Crystal; Space group; Theory; Bulk modulus [GPa]; expt.
zinc-blende cadmium selenide; -; AFQMC; 58; CdSe (P63mc): bulk modulus 53 GPa
SrCa2Zn3; P4/mmm; DFT-HSE06; 29; -
CdTl4Sb4Te; R3m; DFT-PBEsol; 36; -
ZrTiGe2Sb2; P4mm; PET-MAD-S 1.6 (machine-learned potential); 89; -